Q: What does RPBE give for H interstitial at the (103)[010] symmetric tilt GB in C11b WSi₂ (Γ = 1/1.00 atoms/nm²) (remark: not checked against measurements)?
A: The segregation energy from an interstitial site in bulk WSi2 (negative if bound) (most stable site) is -0.16 eV.

Task: estimate the r2SCAN result for the interfacial boron interstitial in coincidence-matched tetragonal WSi₂(110)/3C-SiC(111) with the SiC slab terminated by Si (area per solute 0.71 nm², supercell with 4:9 surface cells, rotation angle 0.2°, in-plane strains in SiC of -1.7% and -2.5%) (remark: not checked against measurements; an idealized interface, with no sites tried inside the SiC).
Answer: segregation energy from an interstitial site in bulk WSi2 (negative if bound) (most stable site) -2.25 eV